Calculated properties

C_O-H complex near the a-HfO2/a-In2O3 interface (2.3 angstroms inside the In2O3 (amorphous) from interface 1) was studied in HISS (remark: one site in one model; includes a wider rearrangement of the stack; an unsure charge correction; the passivant doesn't stay bonded at the defect; its depth differs with its charge; not checked against measurements), where its reaction energy of passivation with H2 as the atomic reservoir, E_F at midgap of amorphous In2O3 (negative if exothermic) equals -1.77 eV. Within r2SCAN, a Si vacancy with added H near the interface of pseudomorphic Si0.75Ge0.25 on Si(001) (depth in Si0.75Ge0.25 = 3.4 Å, relative to interface 1) (remark: one site in one model; not checked against measurements) is found to have an energy of reaction for passivation, with the atomic chemical potential fixed by H2 molecules and E_F at the centre of the Si0.75Ge0.25 band gap (negative if energy is released) of -0.48 eV. Si-site S complexed with H in the vicinity of the Si(001)–Si3N4 interface (located in Si, interface 1 at a distance of 3.3 Å) was studied in HISS (remark: one site in one model; not checked against measurements), where its ΔE_rxn for passivation (ref. molecular H2, E_F at Si midgap, neg. = exothermic) equals -0.09 eV. Within HSE06, Mg on Ga's site with added H near the interface of Al2O3 on GaN(0001) (3.5 Å deep in GaN, interface 1, Ga-face (0001) GaN/Al2O3) (remark: one site in one model; its depth differs with its charge; not checked against measurements) is found to have an energy of reaction for passivation, with the atomic chemical potential fixed by H2 molecules and E_F at the centre of the GaN band gap (negative if energy is released) of -0.61 eV. Cu on Si's site with added H near the interface of SiO2 on Si(001) (3.6 Å into the Si from interface 1) was studied in r2SCAN (remark: one site in one model; not checked against measurements), where its ΔE_rxn for passivation (ref. molecular H2, E_F at Si midgap, neg. = exothermic) equals -0.25 eV. the V_GaH_3 complex near the Al2SiO5/GaN(0001) interface (3.5 Å deep in GaN, interface 1, Ga-face (0001) GaN/Al2SiO5) was studied in HSE06 (remark: one site in one model; the defect moves or rebonds away from this site; includes a wider rearrangement of the stack; not checked against measurements), where its energy of reaction for passivation, with the atomic chemical potential fixed by H2 molecules and E_F at the centre of the GaN band gap (negative if energy is released) equals -6.13 eV. Within HSE06, a Si vacancy with added 2 H near the interface of SiO2 on Si0.75Ge0.25(001) strained to Si (depth in Si0.75Ge0.25 = 3.5 Å, relative to interface 1) (remark: one site in one model; a nearby site is lower; a lower state of another sort isn't counted; includes a wider rearrangement of the stack; not checked against measurements) is found to have an energy of reaction for passivation, with the atomic chemical potential fixed by H2 molecules and E_F at the centre of the Si0.75Ge0.25 band gap (negative if energy is released) of -1.57 eV. V_O with 2 added H near the a-HfO2/a-SiO2 interface (5.5 angstroms inside the HfO2 (amorphous) from interface 1) was studied in HSE06 (remark: one site in one model; a lower structure may be missing; the passivant doesn't stay bonded at the defect; not checked against measurements), where its reaction energy of passivation with H2 as the atomic reservoir, E_F at midgap of amorphous HfO2 (negative if exothermic) equals -1.41 eV.